According to PBE, trigonal AlGaInN<sub>3</sub> (space group #156) has a lowest optical phonon frequency at Γ (imaginary shown as negative) of 92.60 cm-1.